HSE run on hexagonal Co₆Ge₂Si (P6̄2m, No. 189), zinc incorporated on the germanium sublattice (Zn_Ge), 1 out of 6 (remark: doubtful: the cells may be in different spin or electronic states, so their differences needn't come from the stated change) finished: density of states N(E) averaged over approximately E_F ± 0.4 eV = 0.202 states/eV per atom, spin polarization near the Fermi level = -3.14 %, net magnetic moment of the simulation cell (spin only) = 26 μB, largest local magnetic moment (spin contribution) = 1.848 μB
r²SCAN run on rhombohedral potassium niobate, silicon incorporated on the oxygen sublattice (Si_O), 1 out of 21 finished: net magnetic moment of the simulation cell (spin only) = 2 μB
r²SCAN run on tetragonal sodium tetrathiotantalate (I4̄2m, No. 121), (100) surface plane, slab thickness = 12.3 Å finished: surface formation energy = 0.40 J/m²
LDA run on tetragonal Ag₆Cu (I4/mmm, No. 139), gold incorporated on the silver sublattice (Au_Ag) (site 1 of 3), 1 out of 30 (remark: doubtful: it includes the strain energy of another functional's geometry) finished: substitution energy E_sub = -0.18 eV
r²SCAN run on hafnium lead carbide MAX phase, (112̄0) surface plane, slab thickness = 5.0 Å finished: surface formation energy = 1.99 J/m²
HSE run on orthorhombic AlLuPt (Pnma, No. 62), neutral carbon interstitial (Cᵢ), 24-site supercell finished: density of states N(E) averaged over approximately E_F ± 0.4 eV = 0.345 states/eV per atom
GGA-PBEsol run on monoclinic Co₇Mn₃Pt₂ (Pm, No. 6), iron incorporated on the cobalt sublattice (Fe_Co) (site 2 of 4), 1 out of 14 (remark: doubtful) finished: a = 5.076 Å, cell parameter along the b axis = 3.527 Å, lattice constant c = 8.014 Å, average nearest-neighbor distance at the 12-coordinate dopant site = 2.513 Å, ΔV/V (per-atom volumes) = 0.236 %
BEEF-vdW run on cubic Co₃V (Pm3̄m, No. 221), niobium incorporated on the cobalt sublattice (Nb_Co), doped with 8.33% niobium finished: density of states N(E) averaged over approximately E_F ± 0.4 eV = 1.140 states/eV per atom
r²SCAN run on La6Ir2CoAu (R3), Pt substituting for Ir (next to 1 Co and 6 La), 1 in 6 finished: substitution energy E_sub = -0.68 eV
r²SCAN run on Mo3Ru5 (P-6m2), (11-20) surface, 4.1 Å film finished: surface formation energy = 2.86 J/m²
HSE12s run on trigonal Hf₂S₆Sn (P3̄1m, No. 162), two-dimensional structure, 1 monolayer finished: calculated minimum direct band gap = 2.188 eV
HISS run on Al2CS (I-42d), (110) surface, 8.9 Å film (remark: doubtful: it includes the strain energy of another functional's geometry) finished: surface formation energy = 1.71 J/m²